Simulation summary

When Hg2SeTe (space group P3m1, No. 156) is calculated with PET-MAD-S 1.6 (machine-learned potential), the E_f is -0.2 eV per atom.
When ZrTiSi2 (space group Pmc21) is calculated with MACE-MPA-0 (machine-learned potential), the E_f is -0.8 eV per atom.
When HgLiTe (space group Pnma) is calculated with LAK (remark: doubtful: it includes the strain energy of another functional's geometry), the E_f is -0.3 eV per atom.
When HfSiC2 (space group P6_3mc, No. 186) is calculated with DFT (PBE) (remark: doubtful: it includes the strain energy of another functional's geometry), the E_f is 0.0 eV per atom.
We ran LAK on Fe2Mo (space group P63/mmc) (remark: doubtful: it includes the strain energy of another functional's geometry) and found that its E_f is 0.3 eV per atom.
When WCr2B3 (space group Amm2, No. 38) is calculated with DFT (PBEsol), the E_f is -0.5 eV per atom.
We ran DFT (PBEsol) on MnPtCo2Ni4 (space group Pmm2) and found that its E_f is 0.0 eV per atom.
We ran optB88-vdW on SrNiMnAs2 (space group I-4m2, No. 119) (remark: doubtful: it includes the strain energy of another functional's geometry) and found that its E_f is -0.6 eV per atom.
We ran SCAN on CaF2-type PtIn2 and found that its E_f is -0.7 eV per atom.
When HfNb7N8 (space group P2/m, No. 10) is calculated with PET-OMat-S (machine-learned potential), the E_f is -1.1 eV per atom.
We ran revTPSS on InAgZr2O6 (space group I-42m, No. 121) (remark: doubtful: it includes the strain energy of another functional's geometry) and found that its E_f is -2.3 eV per atom.
When ZrGeO4 (zirconium orthogermanate) (space group Cmmm, No. 65) is calculated with r2SCAN+D3(BJ), the E_f is -2.7 eV per atom.
We ran DFT (PBE) on TiSiO4 (titanium orthosilicate) (space group I-4, No. 82) and found that its E_f is -2.9 eV per atom.
When Zn2HfSnO6 (space group R3, No. 146) is calculated with DFT (PBE), the E_f is -2.0 eV per atom.
When TiBiFe2O6 (space group R3, No. 146) is calculated with DFT-LDA (remark: not the ground state; doubtful: it includes the strain energy of another functional's geometry), the E_f is -1.9 eV per atom.
We ran DFT (PBE) on Mg3SSeTe (space group P3m1, No. 156) and found that its E_f is -1.1 eV per atom.
We ran MACE-MPA-0 (machine-learned potential) on SrAg2O2 (space group I4_1/amd, No. 141) and found that its E_f is -1.3 eV per atom.
We ran DFT (PBE) on Tm4MnS7 (space group Cm, No. 8) and found that its E_f is -2.1 eV per atom.
When CrN (chromium mononitride) (space group P-6m2, No. 187) is calculated with DFT (PBE), the E_f is -0.5 eV per atom. Measurements on CrN (γ, Fm-3m) find a formation enthalpy of -29 kcal/mol.
We ran DFT (PBE) on Hf3ZrSe8 (space group P-4m2) (remark: doubtful: it includes the strain energy of another functional's geometry) and found that its E_f is -1.0 eV per atom.
We ran LAK on TaNbSe5 (space group Amm2) (remark: doubtful: it includes the strain energy of another functional's geometry) and found that its E_f is -0.4 eV per atom.
We ran vdW-DF2 on Zr3W3C5 (space group Cm, No. 8) (remark: doubtful: it includes the strain energy of another functional's geometry) and found that its E_f is -0.4 eV per atom.
When Sr2ZnTeO6 (space group C2/m, No. 12) is calculated with DFT (PBEsol), the E_f is -2.1 eV per atom.
We ran DFT (r2SCAN) on In2Ga3As5 (space group R3m, No. 160) and found that its E_f is -0.4 eV per atom.
When Cu3Au-type Pt3Cd is calculated with DFT (PBE), the E_f is -0.2 eV per atom.
When NdFe4Co2Ge6 (space group Cmcm, No. 63) is calculated with DFT (PBE), the E_f is -0.3 eV per atom.
When Zn5S3Se2 (space group R3m) is calculated with DFT (PBEsol), the E_f is -0.7 eV per atom.
When B5N2As3 (space group Imm2, No. 44) is calculated with PET-MAD-S 1.6 (machine-learned potential), the E_f is 0.0 eV per atom.
When Al8P7As (space group R3m, No. 160) is calculated with DFT (PBE), the E_f is -0.6 eV per atom.
We ran DFT (PBE) on CrFeB8 (space group C2/m, No. 12) and found that its E_f is -0.2 eV per atom.
When TaHfS2Se2 (space group P-6m2, No. 187) is calculated with DFT-LDA (remark: doubtful: it includes the strain energy of another functional's geometry), the E_f is -1.1 eV per atom.
When ZnTiIr2 (space group Fm-3m, No. 225) is calculated with PET-OMAD-S (machine-learned potential), the E_f is -0.7 eV per atom.